DFT results

## ordered GeS0.25Se0.75 [Pm], under uniaxial strain of -1% in the [010] direction
LDA results
calculated lowest direct band-gap energy E_dir: 0.853 eV

## RuWO5 [P4/nmm]
r2SCAN results
density of states N(E) averaged over approximately EF ± 0.4 eV: 0.317 states/eV per atom
spin polarization around the Fermi energy: -10.86 %
largest local spin magnetic moment μ_spin: 0.045 μB